DFT results

Compound	Symmetry	Case	Method	Remark	Result
bare (110)-oriented tungsten surface	-	ordered monolayer of the carboxylic acid C12H24O3 (R-COOH → RCOO* + ½ H2, R = 11-hydroxyundecyl)	rev-vdW-DF2	not checked against measurements; a small difference, which magnifies errors; at one density or more, a carboxylate has bent over, and binds through its carbon too	ΔE_rxn per additional molecule for a coverage change from 3.54 to 4.04 nm⁻² (exothermic if negative) -2.5 eV
elementary step CH₃OH* → CH₃* + OH* over Mo(110) in the presence of 7.1 preadsorbed CO species per nm²	-	1.12 nm² cell	RPBE//rev-vdW-DF2	not checked against measurements	reaction energy at infinite separation of the adsorbed species -1.22 eV
antipolar orthorhombic (Pbca) HfO2 with Mg on 3.12% of the cation sites and W on 3.12% of the cation sites	-	stress-free, one quasi-random Hf30MgWO64 cell	r²SCAN+rVV10	not checked against measurements	relative energy (polar Pca2_1 phase = 0) -19.3 meV per formula unit
Zr substitution for Cu at the (112)[11̄0] symmetric tilt GB in CuAl₂ (θ phase)	-	substituting for Cu 1.7 Å from the boundary plane, one solute atom per 0.83 nm²	DFT (r2SCAN)	not checked against measurements	E_seg relative to a substitutional site in bulk CuAl₂ (negative if bound) -1.38 eV
amorphous multicomponent oxide with In, Ga and Zn cations in a mole ratio of 2:1:2	-	O atom (neighbours Ga at 1.85 Å (which has 4 O), Zn at 2.04 Å (4 O), In at 2.07 Å (5 O); 1.38 Å from the defect) at an O vacancy (charge +2; the missing O was bonded to 2 In and 1 Ga; nearest metals Ga at 2.0 Å, In at 2.4 Å, In at 2.4 Å, Zn at 3.1 Å and Ga at 3.3 Å)	HSE06 ΔSCF on r²SCAN geometries	not checked against measurements; a learned potential made the glass; without the cell's charged background, about 0.2 eV higher per unit of positive charge	O 1s BE shift vs. mean O BE of the defect-free film 0.97 eV
amorphous indium gallium oxide with an atomic In:Ga ratio of 1:1	-	O atom (bonded to 1 In and 2 Ga; 3.26 Å from the defect) at an O vacancy (charge +2; the missing O was bonded to 1 In and 2 Ga; nearest metals In at 2.4 Å, Ga at 2.9 Å, In at 3.3 Å, Ga at 3.4 Å and Ga at 3.5 Å)	DFT (r2SCAN)	such values missed their lab check; a learned potential made the glass; includes a lasting rearrangement of the glass	¹⁷O quadrupole coupling constant (C_Q) 4.66 MHz; EFG tensor asymmetry 0.40
Ga-site vacancy close to the interface of Si₃N₄ on the polar Al₀.₂₅Ga₀.₇₅N faces	-	0.7 Å into the Al0.25Ga0.75N from interface 1, the metal face, (0001), of Al0.25Ga0.75N against Si3N4, at a site bonded to 4 N	hybrid DFT (HSE06)	one site in one model	total spin moment in charge state +4 1 μ_B; d_min(N–N) across the vacancy, q = +4 1.28 Å; largest Hirshfeld atomic magnetic moment, on N, in charge state +4 0.75 μ_B
amorphous In-Zn oxide (In:Zn = 1:1)	-	In atom (with a share of the trapped electrons; neighbours O at 2.10, 2.13 and 2.24 Å; nearest metal In at 3.11 Å; 2.22 Å from the defect) at interstitial H (charge -1; as a hydroxyl; nearest metals In at 2.2 Å, Zn at 2.3 Å, Zn at 2.3 Å, Zn at 2.5 Å and Zn at 2.8 Å)	LAK ΔSCF on r²SCAN geometries	not checked against measurements; a learned potential made the glass; it may ionize in a larger cell; metals trap two of the electrons, and in HSE06 such forms are almost never as stable as charge +1; without the cell's charged background, about 0.2 eV higher per unit of positive charge	In 3d BE shift vs. mean In BE of the defect-free film -0.66 eV
O vacancy with 2 of its neighboring O swapped for 2 N, near the a-Al₂O₃/a-InGaZnO₄ interface	-	2.4 Å into the amorphous InGaZnO4 from interface 1	hybrid DFT (HSE06)	one site in one model; a nearby site is lower; a lower state of another sort isn't counted; a lower structure may be missing; involves a charge at which two N have bonded as N2 or its anion; the defect moves or rebonds away from this site; includes a wider rearrangement of the stack; not checked against measurements	passivation energy E_pass with N₂ and O₂ molecules as atom reservoirs, negative for exothermic, at mid-gap EF of amorphous InGaZnO₄ 3.36 eV
Si-Si cleavage reaction between F⁻(aq) and the Si(SiH₃)(OH)₂-SiH₃ cluster model of silicon	-	4 further explicit waters, etchant at 1 mol/L, associative path	PBE0-D3(BJ)/SMD//B3LYP-D4	this method missed its lab check	ΔG‡ at 25 °C (maximum rise in G from the reactants or any prior minimum) 44.4 kJ mol⁻¹; log10 of the Eyring rate constant per bond (s⁻¹) at 25 °C and 1 M etchant 5.0
monoclinic As2Se3	P21/c	Ir on As's site, on the 4e site with 3 Se neighbours at a mean 2.43 Å	DD-RSH-CAM	-	nearest-neighbour Ir–Se distance, charge state +2 2.43 Å; Ir dopant offset from the lattice site at q = +2 0.92 Å; nearest-neighbour Ir–Se distance, charge state +1 2.41 Å; Ir dopant offset from the lattice site at q = +1 0.81 Å; nearest-neighbour Ir–Se distance, charge state 0 2.42 Å; Ir dopant offset from the lattice site at q = 0 0.71 Å
aqueous oxidation of the Si-Sb bond of SiH2(OH)-SbH2 (a cluster model of antimony-doped silicon) by H2O2 with F⁻	-	3 further explicit waters, etchant at 1 mol/L, its parts already together, multistep oxidation	ωB97M-V/SMD//B3LYP-D4	this method missed its lab check	electronic energy of TS1 (Si–O bond formation and H transfer) relative to the separated reactants 6.1 kJ mol⁻¹; ΔEel (separated reactants → INT1 adduct) -5.2 kJ mol⁻¹; ΔEel(separated reactants → IM2, bond broken and new group on the central atom) -19.7 kJ mol⁻¹; electronic energy of the third transition state relative to the separated reactants (Sb-O forms, O-O breaks and 3 H transfers) 29.0 kJ/mol; electronic energy of the product complex relative to the isolated reactants -465.3 kJ mol⁻¹
amorphous multicomponent oxide with In, Ga and Zn cations in a mole ratio of 2:3:1	-	hydroxyl's O at interstitial H (charge +1)	LAK with a full core hole on r²SCAN geometries	such values missed their lab check; a learned potential made the glass; some sites aren't minima in HSE06; some sites include a lasting rearrangement of the glass	edge-onset shift of the O K-edge X-ray absorption, same atom with versus without the defect, mean over 4 sites bonded to 2 Ga 1.67 eV; site-averaged O K-edge onset shift ΔE_onset for O bonded to 2 In and 1 Zn (3 sites, relative to the same atom in the defect-free cell) 2.10 eV; edge-onset shift of the O K-edge X-ray absorption, same atom with versus without the defect, mean over 6 sites bonded to 3 In 2.32 eV; site-averaged O K-edge onset shift ΔE_onset for O bonded to 1 In and 1 Ga (9 sites, relative to the same atom in the defect-free cell) 2.02 eV; site-averaged O K-edge onset shift ΔE_onset for O bonded to 1 In and 2 Ga (3 sites, relative to the same atom in the defect-free cell) 2.21 eV; shift of the O K-edge absorption onset relative to the same atom without the defect, mean over the 4 sites bonded to 1 In, 1 Ga and 1 Zn 1.97 eV
α-cristobalite SiO₂(101) at a single-silanol coverage of 4.9 groups/nm²	-	etch step (*O)3SiF + HF(g) + H2O(g) → (*O)2SiF2 + *OH + H2O(g) (HF breaking the Si-O back bond, with H2O as the proton's relay; biaxially strained by -2%), 1.57 nm² cell	HSE06-D3(BJ)//r²SCAN+rVV10 with a ωB97M-V cluster correction	not checked against measurements	pre-reaction coadsorption energy of the two molecules (negative values indicate binding) -1.19 eV; energy of reaction for infinitely separated reactants and products 0.29 eV; energy of the adsorbed products relative to the separated reactants -0.40 eV
diamond-cubic germanium	-	phosphorus–vacancy pair, at the measured lattice, charge -3, C3v symmetry, atom: the defect's P, with 3 Ge as neighbours	DFT (r2SCAN)	-	on-site force constant along the stiffest axis (all other atoms fixed) 9.88 eV/Å²; on-site IFC (intermediate axis, other atoms fixed) 9.87 eV/Å²; minimum principal value of the onsite force-constant tensor Φii (all other atoms clamped) 5.55 eV/Å²
clean (101̄0) face of InN	-	reaction GaCl3(g) → GaCl2* + Cl* (dissociative adsorption; GaCl2 goes to the N atom and Cl to the In atom) at two bonded surface atoms (bare In and bare N), 1.61 nm² cell	HSE06-D3(BJ)//r²SCAN+rVV10	not checked against measurements	reactant adsorption energy (negative if bound) -3.80 eV; reaction energy at the most stable site found, from separated reactants to product -0.94 eV